We ran PBEsol ΔSCF on HSE06 geometries on a Ga atom (bonded to 1 O at 1.87 Å and 3 N at 1.92 to 2.07 Å; 2.7 Å from the defect's centre; 1.6 Å into the GaN from the interface) at an N vacancy with added 2 H (charge +1; 0.3 Å into the amorphous SiO2 from the interface) in a stack of SiO2 on GaN(1-100) (remark: atoms' shifts narrowly missed their lab check; one small model of the interface; atoms move off their sites; a lower structure may be missing) and found that its core-level Ga 2p binding-energy shift (relative to the same atom without the defect) is 0.20 eV, its initial-state part of the Ga 2p shift (relative to the same atom without the defect) is 0.13 eV and its final-state (screening) part of the Ga 2p shift (relative to the same atom without the defect) is 0.07 eV.

We ran DFT (r2SCAN) on Cd_Si at the 60° perfect dislocation in cubic silicon (space group Fd-3m) (Burgers vector 1/2⟨110⟩, line along ⟨110⟩, glide plane (111), core structure: glide set, with a 5/7 ring and its core atoms paired along the line, one defect per 15.4 Å of line) and found that its distance from Cd to its nearest atom (at the core, charge -1) is 2.59 Å, its Löwdin charge of Cd (at the core, charge -1) is 1.23 e, its Hirshfeld moment of Cd (at the core, charge -1) is 0.13 μB, its distance of its best site from the core's centre (charge -1) is 3.7 Å and its excess Voronoi volume of its best site in the clean core (charge -1) is 13.2 %.